{"compound": "amorphous InGaZnO4 (cooled at 270 K/ps)", "system": "O atom (bonded to 3 Ga; 3.02 Å from the defect) at an O vacancy (charge 0; the missing O was bonded to 1 Ga and 2 Zn; nearest metals Ga at 1.5 Å, Zn at 1.7 Å, Zn at 1.9 Å, Ga at 2.7 Å and Ga at 2.7 Å)", "method": "LAK on r2SCAN geometries", "remark": "such values missed their lab check; a learned potential made the glass; includes a lasting rearrangement of the glass", "¹⁷O quadrupolar coupling constant C_Q [MHz]": -3.41}